Simulation summary

Pt on Si's site in 3C-SiC in F-43m (3C polytype, charge 0, spin 1, about Cs symmetry) was studied in DD-PBE0 on HSE06 geometries (remark: the ground state is unsure), where its net unpaired spin on all carbon atoms combined equals 1.08 electrons, its net unpaired spin on all platinum atoms combined equals 0.56 electrons and its net unpaired spin on all silicon atoms combined equals 0.35 electrons.